Computed values

Task: estimate the GGA-PBEsol result for ThPaPt2P2 in P-6m2.
Answer: ρ(300 K) 150.2 μΩ·cm